First-principles data

Task: estimate the DFT-r2SCAN result for LuPd2Si (Pnma) (axes c < b < a).
Answer: lattice constant a 7.162 Å, unit cell dimension b 6.952 Å and lattice parameter c 5.422 Å

Task: estimate the r2SCAN-D4//ωB97X-D3(BJ) result for dissociative electron attachment to gas-phase YI2(OH) forming OH⁻ and YI2 (remark: not checked against measurements).
Answer: 0 K thermochemical threshold energy 3.94 eV

Task: estimate the ωB97M-V/SMD//B3LYP-D4 result for hydrolysis of Si(CH2SiH3)(OH)2–NHSiH3 (a cluster mimicking SiCN) at the Si–N bond promoted by H3PO4(aq) (3 additional explicit water molecules, 1 M etchant, associative mechanism) (remark: this method missed its lab check).
Answer: electronic energy ΔE of the prereaction complex referenced to the free reactants -45.6 kJ/mol, electronic energy of transition state 1 (silicon–oxygen bond formation) referenced to the infinitely separated reactants -33.9 kJ/mol, electronic energy of adduct IM1 with respect to the separated reactants -49.0 kJ/mol, TS2 electronic energy (H transfer, vs. free reactants) -47.2 kJ/mol, electronic energy ΔE of intermediate 2 (adduct) referenced to the free reactants -49.6 kJ/mol and ΔE(TS3, Si–N cleavage) relative to isolated reactants -46.5 kJ/mol

Task: estimate the RPBE result for a 5-atom Ti cluster on Ta(110) (lowest form found, unreacted with the surface) (remark: the same calculation in r2SCAN+rVV10 missed its lab check).
Answer: average adatom–adatom binding energy per atom of the cluster, isolated-adatom reference (positive = attractive) 0.37 eV, detachment energy of one atom to an isolated adatom 0.48 eV, energy per atom relative to the bulk metal 0.01 eV, per-atom atomization energy of the supported cluster, to free atoms and the bare surface 4.81 eV and fragmentation energy into adsorbed clusters of 3 and 2 atoms 0.67 eV

Task: estimate the ωB97M-V//ωB97X-D3(BJ) result for gaseous BCl(OH2) (name: aquachloroboron) (remark: not checked against measurements).
Answer: vertical ionization potential 10.50 eV, adiabatic ionisation potential (AIP) 7.39 eV and electron affinity at the fixed neutral geometry 0.07 eV

Q: What does HSE06-D3(BJ)//r2SCAN+rVV10 give for the reaction O-[C3H9Si]* + Hf(NMe2)4 → O-Hf(NMe2)3* + [C3H9Si]NMe2 (Hf(NMe2)4 = tetrakis(dimethylamido)hafnium) at a full inhibitor layer of hexamethyldisilazane (bound by SiMe3(NHSiMe3) + H* → SiC3H9* + SiC3H11N; 2.5 per nm²) on a-HfO2 (6.7 OH/nm²) (supercell area of 1.19 nm²) (remark: not checked against measurements; an unconfirmed saddle; one patch of a glass that a learned potential made; other bonds change too)?
A: The transition-state energy relative to the separated reactants is 0.89 eV and the activation energy E_a referenced to the adsorbed state is 1.81 eV.

Q: What does harmonic transition-state theory on r2SCAN+rVV10//rev-vdW-DF2 give for the reaction ScCl3* → ScCl2* + Cl* on Al/Sc-terminated Al3Sc(111) (remark: the same calculation in rev-vdW-DF2 missed its lab check on barriers)?
A: The base-10 logarithm of the forward reaction rate constant in s⁻¹ at 200 °C is 4.9, the base-10 logarithm of the forward reaction rate constant in s⁻¹ at 300 °C is 6.2, the base-10 logarithm of the forward reaction rate constant in s⁻¹ at 400 °C is 7.2, the log10 of the site-normalized backward rate constant in s⁻¹ at unit coverages, 300 °C is 11.9 and the base-10 logarithm of the reactive sticking coefficient at 300 °C is 0.0.

Q: What does LAK on r2SCAN geometries give for an O atom (bonded to 1 Ga and 2 Zn; 3.13 Å from the defect) at interstitial H (charge -1; as a hydroxyl; nearest metals Zn at 2.5 Å, Zn at 2.5 Å, Zn at 2.7 Å, Zn at 3.2 Å and Zn at 3.6 Å) in reduced-density amorphous InGaZnO4 (ρ = 5.53 g cm⁻³) (remark: such values missed their lab check; a learned potential made the glass; it may ionize in a larger cell; metals trap two of the electrons, and in HSE06 such forms are almost never as stable as charge +1; includes a lasting rearrangement of the glass)?
A: The nuclear quadrupole coupling constant C_Q of ¹⁷O is 4.61 MHz.

Q: What does r2SCAN ΔSCF on r2SCAN+rVV10 geometries give for a surface Al atom (bonded to 6 Ni and 4 Al, and to Co of the adsorbate; level with the adsorbate-free surface's top heavy atom) beside intact adsorbed CoCp(CO)2 on bare NiAl(110) (coverage 1.08 per nm²) (remark: its lab check passed, but had no case like this; its calibration, in a metal, may not carry over)?
A: The Fermi-referenced Al 2p3/2 XPS binding energy calibrated to a single measured peak is 72.35 eV.

Task: estimate the r2SCAN+rVV10//rev-vdW-DF2 result for a (213) slab of Al3Ti (titanium trialuminide) (I4/mmm) (outer planes as cut: Al/Al/Ti/Al at depths of 0.0/0.4/0.7/1.1 Å, axes: 3.8 × 3.8 × 8.6 Å) (remark: not checked against measurements).
Answer: surface energy γ (at mid-range chemical potentials) 1.89 J/m^2

Q: What does PBEsol on HSE06 geometries give for the vacancy-vacancy pair (v(Zr)–v(O)) in baddeleyite (zirconium(IV) oxide) (charge -1, spin 1/2, on the O site with 3 Zr at a mean 2.09 Å, about C1 symmetry, nucleus: O with 3 Zr at 2.06 to 2.17 Å, 2.6 Å from the atom with the most spin) (remark: this charge is never the stable one)?
A: The isotropic hyperfine interaction with the oxygen-17 nucleus is -8.30 MHz, the ¹⁷O dipolar hyperfine coupling T (A∥ = a_iso + 2T) is -11.4 MHz, the quadrupolar coupling constant χ of oxygen-17 is 0.92 MHz and the ∫(ρ↑ − ρ↓) dV over the atom's Voronoi cell is 0.071 electrons.

Task: estimate the DFT-r2SCAN result for an In atom (neighbours O at 2.08, 2.15, 2.23 and 2.43 Å; H at 2.02 Å; nearest metal Zn at 3.04 Å; 2.02 Å from the defect) at an O vacancy holding one H (charge 0; as H on metal; the missing O was bonded to 2 In and 1 Zn; nearest metals Zn at 1.8 Å, In at 2.1 Å, In at 2.3 Å, In at 3.4 Å and Zn at 3.4 Å) in amorphous In-Ga-Zn-O (In:Ga:Zn = 2:1:3) (remark: not checked against measurements; a learned potential made the glass; it may ionize in a larger cell; this method's Ga and In couplings were 30 to 70% too small in two measured radicals; the isotropic part lacks core polarization; this form is never the stable one in HSE06).
Answer: ¹¹⁵In isotropic hyperfine coupling constant 1674 MHz, principal ¹¹⁵In hyperfine coupling constant of least magnitude 1629 MHz, ¹¹⁵In HFCC (intermediate-magnitude principal component) 1630 MHz and largest-magnitude eigenvalue of the In-115 hyperfine matrix 1762 MHz

Q: What does r2SCAN+rVV10 give for the reaction O-H* + AlMe3 → O-AlMe2* + CH4 (AlMe3 = trimethylaluminium) at a full inhibitor layer of acetic acid (bound by AcOH + OH* → C2H3O2* + H2O; 3.4 per nm²) on amorphous SiO2 with 4.1 OH per nm² (1.45 nm² cell) (remark: one patch of a glass that a learned potential made; the slab has a lower form)?
A: The q_Bader of the reacting O atom at the transition state is -1.55 e, the q_Bader of the reacting H atom at the transition state is 0.44 e, the q_Bader of the reacting Al atom at the transition state is 2.43 e and the q_Bader of the reacting C atom at the transition state is -0.62 e.

Task: estimate the DFT-HSE06 result for the vacancy-vacancy pair (v(As)–v(Al)) in AlAs (aluminium arsenide) (most stable geometry for each charge state) (remark: it may have changed its form; not checked against measurements).
Answer: thermodynamic transition level +1/0 above the valence band edge for -2% biaxial strain on (001), in the most stable defect orientation 0.549 eV

Task: estimate the ωB97M-V//ωB97X-D3(BJ) result for the dissociative attachment of a free electron to CrO2Cl(NH2) (gas phase, products CrOCl(NH2)⁻ and O) (remark: not checked against measurements; unsure, as CCSD(T) disagrees; the double hybrid and the other functionals disagree).
Answer: 0 K thermochemical threshold energy 1.69 eV

Task: estimate the r2SCAN with spin–orbit coupling result for Al2CuMg (Cmcm) (remark: not checked against measurements).
Answer: ballistic conductance per unit area across the (001) plane 0.667 ×10¹⁵ S/m², ballistic conductance per unit area across the (100) plane 0.616 ×10¹⁵ S/m², ballistic conductance per unit area across the (010) plane 0.487 ×10¹⁵ S/m², ballistic conductance per unit area across the (110) plane 0.612 ×10¹⁵ S/m², ballistic conductance per unit area across the (101) plane 0.665 ×10¹⁵ S/m² and ballistic conductance per unit area across the (011) plane 0.639 ×10¹⁵ S/m²